First-principles data

crystal & space group & system & functional & density of states within about 0.4 eV of the Fermi level [states/eV per atom] & energy relative to the unstrained cell [meV/atom] & uniaxial stress, positive in tension [GPa] \\
\hline
HfZr2N3 & P-3m1 & +1% axial strain along [11-20] at fixed cross-section & PBE & 0.268 & 1.703 & 4.719 \\